{"compound": "hexagonal La2O3", "space_group": "P-3m1", "system": "Sc on La's site, charge +1, spin 1/2, about Cs symmetry, nucleus: La with 7 O at 2.30 to 2.74 Å, 2.74 Å from the atom with the most spin", "method": "HSE06 hybrid DFT", "remark": "the isotropic part lacks core polarization", "isotropic hyperfine constant a_iso of ¹³⁹La [MHz]": -13.8, "axial component T of the ¹³⁹La A-tensor (A∥ = a_iso + 2T) [MHz]": 19.7}